Calculated properties

[r2SCAN meta-GGA] AgMg₄SrZn₂ (R3̄m), neutral Mg self-interstitial, 32-atom cell, chemical potentials of the pure elements (remark: doubtful): formation energy = 0.58 eV
[vdW-DF-cx] MoZn₄Zr (F4̄3m), neutral Zr antisite on the Zn site, 24-atom cell, chemical potentials of the pure elements (remark: doubtful: it includes the strain energy of another functional's geometry): formation energy = 1.19 eV
[optB86b-vdW] Al₁₁Ti₅ (P4mm), neutral Ti antisite on the Al site (site 1 of 7), 32-atom host supercell, Ti-rich regime (remark: doubtful: it includes the strain energy of another functional's geometry): formation energy = -0.20 eV
[DFT-LDA] 211 MAX phase AlCTa₂, neutral interstitial B, 32-atom cell, chemical potentials of the pure elements (remark: doubtful: it includes the strain energy of another functional's geometry): formation energy = 1.86 eV
[HSE06+D3(BJ)] Pt₂S₂SeTe (P3m1), neutral vacancy on the Se sublattice (site 1 of 2), 36-atom cell, chemical potentials of the pure elements (remark: doubtful: it includes the strain energy of another functional's geometry): formation energy = 2.47 eV
[MACE-MPA-0 (machine-learned potential)] Al₂CLaMn₂ (P4/mmm), neutral vacancy on the La sublattice, 24-atom cell, chemical potentials of the pure elements: formation energy = 3.24 eV
[DFT (PBEsol)] C₂S₂Sc₃Y (P3m1), neutral C self-interstitial, 32-atom cell, chemical potentials of the pure elements: formation energy = 1.29 eV
[HSE06 hybrid DFT] CdHg₄S₆Zn (Cm), neutral vacancy on the Hg sublattice (site 1 of 2), 36-atom cell, chemical potentials of the pure elements (remark: doubtful: it includes the strain energy of another functional's geometry): formation energy = 3.39 eV
[PET-OMat-S (machine-learned potential)] GaLa₂Ni₄Si₃ (P4̄m2), neutral Ga antisite on the Si site (4-fold site), 30-atom cell, chemical potentials of the pure elements: formation energy = 0.35 eV
[r2SCAN meta-GGA] HfSc₃Zn₄ (P4/mmm), neutral vacancy on the Sc sublattice (site 1 of 2), 32-atom cell, chemical potentials of the pure elements: formation energy = 2.28 eV
[DFT (PBEsol)] Ca2AgO6At (R3), neutral Ag vacancy, 40-atom cell, from the pure elements: formation energy = 1.51 eV
[DFT-LDA] CrSi2-type niobium digermanide, neutral Ge antisite on the Nb site, 27-atom host supercell, Ge-rich regime (remark: doubtful: it includes the strain energy of another functional's geometry): formation energy = 2.05 eV
[r2SCAN meta-GGA] Co₄NbNi (F4̄3m), neutral Ni antisite on the Co site, 24-atom cell, chemical potentials of the pure elements: formation energy = -0.08 eV
[PET-OMAD-S (machine-learned potential)] Ba₂Ca₄Sr₃ (C2/m), neutral Ba self-interstitial, 36-atom cell, chemical potentials of the pure elements: formation energy = 1.49 eV
[SevenNet-0 (machine-learned potential)] Ba2Mg4GaSn3 (P-4m2), neutral Ba interstitial, 30-atom cell, from the pure elements (remark: doubtful: the cell's symmetry or starting geometry may have kept it from a lower structure): formation energy = 1.21 eV
[PET-MAD-S 1.6 (machine-learned potential)] La₄Te₇ (Cmm2), neutral vacancy on the Te sublattice (5-fold site), 33-atom host supercell, La-rich regime: formation energy = 0.43 eV